First-principles data

Within r2SCAN, a Cd_Al center in AlN (charge -1) (remark: such values missed their lab check) is found to have a mean N 1s BE shift vs. defect-free bulk in the initial-state approximation (3 atoms 2.2 Å from the defect centre, lower-valued of 2 groups at this distance) of -1.01 eV, an initial-state chemical shift of the nitrogen 1s binding energy, referenced to the perfect lattice, for the atom with the higher value of 2 distinct kinds lying 2.2 Å from the centre of the defect of -0.79 eV and an initial-state N 1s core-level binding energy shift relative to the pristine crystal for an atom 3.1 Å from the defect center of -0.35 eV.
Within r2SCAN, C_N–Ti_Si in beta-Si3N4 (space group P63/m) (charge -1, on the N site with 3 Si at 1.73 to 1.74 Å) (remark: such values missed their lab check) is found to have a mean N 1s BE shift vs. defect-free bulk in the initial-state approximation (2 atoms 2.3 Å from the defect centre, lower-valued of 2 groups at this distance) of -1.23 eV, an initial-state chemical shift of the nitrogen 1s binding energy, referenced to the perfect lattice, for the atom with the higher value of 2 distinct kinds lying 2.3 Å from the centre of the defect of -1.11 eV, an initial-state Si 2p core-level shift (CLS) in binding energy vs. pristine bulk, mean over 2 atoms 2.4 Å from the defect centre of -1.21 eV, an initial-state Si 2p core-level binding energy shift relative to the pristine crystal for an atom 3.0 Å from the defect center of -0.66 eV, an initial-state Si 2p core-level shift (CLS) in binding energy vs. pristine bulk, mean over 2 atoms 3.1 Å from the defect centre of -0.72 eV and an initial-state N 1s core-level shift (CLS) in binding energy vs. pristine bulk, mean over 2 atoms 3.1 Å from the defect centre of -0.65 eV.
Within r2SCAN, O_N–V_N in GaN (charge 0) (remark: such values missed their lab check) is found to have an initial-state N 1s core-level shift (CLS) in binding energy vs. pristine bulk, mean over 2 atoms 4.8 Å from the defect centre of -0.19 eV.
Within r2SCAN, F on O's site next to N on O's site in Si2N2O (space group Cmc21) (charge 0) (remark: such values missed their lab check) is found to have an initial-state N 1s core-level binding energy shift relative to the pristine crystal for an atom 1.6 Å from the defect center of -2.39 eV, an initial-state N 1s core-level shift (CLS) in binding energy vs. pristine bulk, mean over 2 atoms 2.3 Å from the defect centre of 0.02 eV, an initial-state N 1s core-level shift (CLS) in binding energy vs. pristine bulk, mean over 2 atoms 2.6 Å from the defect centre of 0.34 eV, an initial-state N 1s core-level shift (CLS) in binding energy vs. pristine bulk, mean over 2 atoms 3.4 Å from the defect centre of -0.36 eV, an initial-state N 1s core-level shift (CLS) in binding energy vs. pristine bulk, mean over 2 atoms 3.7 Å from the defect centre of 0.46 eV and an initial-state N 1s core-level shift (CLS) in binding energy vs. pristine bulk, mean over 2 atoms 3.8 Å from the defect centre of -0.35 eV.